First-principles data

cubic Pt (space group Fm-3m, no. 225), adsorbed H* on the (111) facet, H adsorbed at a mid-terrace hcp site, coordinated to 3 terrace Pt atoms, on unreconstructed stepped (557) with 13.6 Å terraces and close-packed, square-microfacet A steps, one H every 8.3 Å along the step direction / GGA-PBEsol / height above the unrelaxed terrace: 0.99 Å / shortest H-Pt distance: 1.85 Å
cubic Ni (space group Fm-3m, no. 225), gold impurity atom on the (111) facet, Au adatom in a terrace hcp hollow of the unreconstructed stepped (332) surface, 11.3 Å terraces separated by close-packed B steps with triangular microfacets, one adatom per 7.3 Å of step / GGA-PBEsol / height above the unrelaxed terrace: 2.01 Å / shortest Au-Ni distance: 2.49 Å